First-principles data

Task: estimate the r2SCAN meta-GGA result for CrO$_{6}$Pb$_{2}$Tl$_{2}$ (I4/mmm, tetragonal) (same cell size and shape as Tl$_{2}$Pb$_{2}$CuO$_{6}$).
Answer: D(E) averaged from about 0.4 eV below to about 0.4 eV above E$_{F}$ 0.429 states/eV per atom, spin polarisation in the vicinity of the Fermi level 38.99 % and largest single-site spin moment (m$_{max}$) 1.671 μB

Task: estimate the DFT (PBE) result for ordered TiSi$_{0.625}$Ge$_{0.375}$ (C2/m, monoclinic) (ε$_{biax}$ = -2% in the (100) plane) (remark: doubtful: the average over energy may be far from the value at the Fermi level itself, and can even change the other way).
Answer: D(E) averaged from about 0.4 eV below to about 0.4 eV above E$_{F}$ 0.561 states/eV per atom

Task: estimate the DFT-LDA result for Mn5Si3-type Si$_{3}$Y$_{5}$.
Answer: D(E) averaged from about 0.4 eV below to about 0.4 eV above E$_{F}$ 0.684 states/eV per atom

Task: estimate the r2SCAN meta-GGA result for IrNi (R$\bar{3}$m, rhombohedral).
Answer: D(E) averaged from about 0.4 eV below to about 0.4 eV above E$_{F}$ 1.300 states/eV per atom

Q: What does optB88-vdW give for CaPb$_{2}$ (P6$_{3}$/mmc, hexagonal)?
A: The D(E) averaged from about 0.4 eV below to about 0.4 eV above E$_{F}$ is 0.448 states/eV per atom and the maximum phonon frequency at Γ (simulation cell) is 159.5 cm^-1.

Q: What does AM05 give for Ti3TaSi8 (Cm) (+3.6% uniaxial strain along [010], other dimensions held)?
A: The D(E) averaged from about 0.4 eV below to about 0.4 eV above E$_{F}$ is 0.349 states/eV per atom.

Task: estimate the DFT (PBEsol) result for C$_{4}$Ta$_{5}$Ti$_{3}$ (P3m1, trigonal) (-1% axial strain in the [0001] direction) (remark: doubtful: the average over energy may be far from the value at the Fermi level itself, and can even change the other way).
Answer: D(E) averaged from about 0.4 eV below to about 0.4 eV above E$_{F}$ 0.620 states/eV per atom

Task: estimate the DFT-LDA result for Nb$_{2}$O$_{8}$TiV (Cm, monoclinic) (+1.5% strain along [001], no Poisson relaxation).
Answer: D(E) averaged from about 0.4 eV below to about 0.4 eV above E$_{F}$ 0.444 states/eV per atom, spin polarisation in the vicinity of the Fermi level 47.17 %, largest single-site spin moment (m$_{max}$) 1.250 μB, strain energy per atom 2.360 meV per atom and uniaxial tensile stress (negative in compression) 4.011 GPa

Task: estimate the MS2 result for InNaO (P4/mmm, tetragonal).
Answer: D(E) averaged from about 0.4 eV below to about 0.4 eV above E$_{F}$ 0.218 states/eV per atom

Task: estimate the DFT (PBEsol) result for MnO$_{4}$P (Cmcm, orthorhombic) (ε$_{biax}$ = -2% in the (001) plane).
Answer: D(E) averaged from about 0.4 eV below to about 0.4 eV above E$_{F}$ 0.138 states/eV per atom, spin polarisation in the vicinity of the Fermi level 99.61 % and largest single-site spin moment (m$_{max}$) 3.612 μB

Task: estimate the revPBE result for IrMoO$_{8}$Ru$_{2}$ (Imm2, orthorhombic) (at 10 GPa).
Answer: D(E) averaged from about 0.4 eV below to about 0.4 eV above E$_{F}$ 0.437 states/eV per atom

Q: What does r2SCAN meta-GGA give for AgCuIn (Cm, monoclinic)?
A: The D(E) averaged from about 0.4 eV below to about 0.4 eV above E$_{F}$ is 0.221 states/eV per atom.

Task: estimate the r2SCAN+SOC result for CrN$_{4}$NbW$_{2}$ (P3m1, trigonal) (ε$_{biax}$ = +2% in the (0001) plane).
Answer: D(E) averaged from about 0.4 eV below to about 0.4 eV above E$_{F}$ 0.502 states/eV per atom

Q: What does r2SCAN meta-GGA give for LiMn (Pm$\bar{3}$m, cubic) (remark: doubtful)?
A: The D(E) averaged from about 0.4 eV below to about 0.4 eV above E$_{F}$ is 0.847 states/eV per atom.

Q: What does DFT-LDA give for Pb8C5Ge3 (Pm) (at 10 GPa)?
A: The D(E) averaged from about 0.4 eV below to about 0.4 eV above E$_{F}$ is 0.297 states/eV per atom.

Q: What does DFT-LDA give for N$_{2}$TiW (P$\bar{6}$m2, hexagonal) (P$\bar{6}$m2 configuration, 8% heteroatomic pairs)?
A: The D(E) averaged from about 0.4 eV below to about 0.4 eV above E$_{F}$ is 0.550 states/eV per atom.

Task: estimate the rev-vdW-DF2 result for FeSe (Cmme).
Answer: D(E) averaged from about 0.4 eV below to about 0.4 eV above E$_{F}$ 0.660 states/eV per atom and largest single-site spin moment (m$_{max}$) 1.365 μB

Task: estimate the DFT (PBE) result for Nb$_{2}$O$_{8}$VW (C2/m, monoclinic) (ε$_{biax}$ = +1.6% in the (100) plane) (remark: not the ground state).
Answer: D(E) averaged from about 0.4 eV below to about 0.4 eV above E$_{F}$ 0.568 states/eV per atom, spin polarisation in the vicinity of the Fermi level 11.75 %, largest single-site spin moment (m$_{max}$) 1.569 μB, strain energy per atom 3.704 meV per atom and average of the two in-plane principal stresses (tension taken as positive) 3.227 GPa

Q: What does PW91 give for CHf$_{4}$N$_{5}$Ti$_{2}$ (P$\bar{3}$m1, trigonal)?
A: The D(E) averaged from about 0.4 eV below to about 0.4 eV above E$_{F}$ is 0.298 states/eV per atom.

Task: estimate the DFT (PBE) result for Al$_{4}$MoTi (P2/c, monoclinic).
Answer: D(E) averaged from about 0.4 eV below to about 0.4 eV above E$_{F}$ 0.649 states/eV per atom

Q: What does TPSS give for CN$_{3}$Nb$_{4}$ (Pmm2, orthorhombic) (shear strain of +1.12% between the [100] and [001] directions)?
A: The D(E) averaged from about 0.4 eV below to about 0.4 eV above E$_{F}$ is 0.316 states/eV per atom, the strain energy per atom is 0.896 meV per atom and the shear component of the stress tensor is 2.311 GPa.

Q: What does DFT (PBEsol) give for AlC$_{2}$Ta$_{2}$Ti (P3m1, trigonal) (shear strain of +1.12% between the [11$\bar{2}$0] and [0001] directions)?
A: The D(E) averaged from about 0.4 eV below to about 0.4 eV above E$_{F}$ is 0.332 states/eV per atom, the strain energy per atom is 0.834 meV per atom and the shear component of the stress tensor is 1.852 GPa.

Task: estimate the DFT (PBE) result for CuRe$_{3}$Zn$_{4}$ (Im$\bar{3}$m, cubic).
Answer: D(E) averaged from about 0.4 eV below to about 0.4 eV above E$_{F}$ 0.830 states/eV per atom

Task: estimate the optB86b-vdW result for HfZrN2 (P3m1).
Answer: D(E) averaged from about 0.4 eV below to about 0.4 eV above E$_{F}$ 0.328 states/eV per atom